Within PBEsol+D3, orthorhombic Na4TlI5 (010) [#71] (d_slab = 6.6 Å) is found to have a conduction band minimum below the vacuum level of 2.09 eV.
Within DFT (LDA), cubic MgCuP (110) [#216] (d_slab = 4.1 Å) is found to have a conduction band minimum below the vacuum level of 3.44 eV.
Within DFT-r2SCAN, tetragonal BSi2As (110) [#122] (d_slab = 3.6 Å) is found to have a conduction band minimum below the vacuum level of 4.55 eV.
Within r²SCAN+D3(BJ)-ATM, monoclinic InGaAl2O6 (001) [#15] (d_slab = 10.4 Å) is found to have a conduction band minimum below the vacuum level of 4.93 eV.